Simulation summary

non-crystalline GeSe₂, reaction Ge-Se + HBr → Ge-Br + H-Se of one molecule with one Ge-Se bond, for the bond with the lowest-energy transition state found / rev-vdW-DF2 on r²SCAN+rVV10 geometries (remark: barely checked against measurements; a learned potential made the glass; probably about 0.2 eV too low, to judge by coupled cluster on molecules) / activation barrier (from the molecule's lowest state beside the bond): 0.50 eV
reaction S(O)₂(OH)(OOH) + GeH(GeH₃)₃ → H₂SO₄ + GeH(GeH₃)₂(OGeH₃) in aqueous solution, 1 mol dm⁻³ in pure water, undissociated forms, no explicit solvent / ωB97M-V/SMD//B3LYP-D4 (remark: checked against only a few measurements) / Gibbs energy of reaction at 25 °C: -357.6 kJ/mol / electronic energy of reaction: -360.2 kJ/mol
zinc blende gallium arsenide, (Si_Ga–V_Ga) defect complex, global-minimum configuration found for each charge state / DD-r²SCAN (remark: the spin is unsure) / transition level above valence band (0/-1): 0.31 eV / pressure coefficient of the transition level's height above the valence band (0/-1): -9 meV/GPa / pressure coefficient of the transition level's depth below the conduction band (0/-1): 123 meV/GPa
gaseous HfCl3(NC4H8), name: trichloro(pyrrolidino)hafnium / G0W0@ωB97X-D3(BJ)//ωB97X-D3(BJ) (remark: not checked against measurements) / binding energy of occupied level 1 (counted from the highest, with levels of like energy grouped): 9.3 eV / binding energy of occupied level 2 (counted from the highest, with levels of like energy grouped): 11.6 eV / binding energy of occupied level 3 (counted from the highest, with levels of like energy grouped): 11.7 eV / binding energy of occupied level 4 (counted from the highest, with levels of like energy grouped): 11.9 eV / binding energy of occupied level 5 (counted from the highest, with levels of like energy grouped): 12.1 eV / binding energy of occupied level 6 (counted from the highest, with levels of like energy grouped): 12.4 eV